rev-vdW-DF2 predicts that the (11-20) surface of Mg3Ni2In2 (R-3m) (11.2 Å film) has a calculated electronic band gap of 0.00 eV. r2SCAN predicts that the (11-20) surface of TaNb2VC2 (P3m1) (6.1 Å film) has a vacuum work function of 3.34 eV. PET-OMat-S (machine-learned potential) gives Ni5Pt3Sn8 (C2/m) a volume per atom of 18.8 Å³ per atom. r2SCAN+rVV10 gives a neutral Ni-site vacancy in LaNi2ScSn2 (C2/m) (supercell size: 24 atoms) an electronic DOS in a window of about ±0.4 eV centered on the Fermi energy of 0.579 states/eV per atom. r2SCAN gives the (11-20) surface of Zr4InGeN2 (P-6m2) (4.9 Å film) a vacuum work function of 3.29 eV. PET-OMAD-S (machine-learned potential) gives PdSiTi (110) (Pnma) (6.4 Å thick layer) a surface energy σ of 2.25 J/m2. LDA gives the (010) surface of HfSnGe2O8 (Cmmm) (9.9 Å film) an E_vac − E_CBM of 5.81 eV. HSE06 gives a neutral Ga-on-Mo antisite defect in Ga3Mo (P4_2/mnm) (Ga-rich environment, 32 atoms per supercell) (remark: doubtful: it includes the strain energy of another functional's geometry) a formation enthalpy of 1.27 eV.